DFT results

crystal	symmetry	theory	Re ε_r at 633 nm wavelength	imaginary part of the dielectric function at 633 nm
SrNi5P2	Immm, #71	r2SCAN	-3.2	15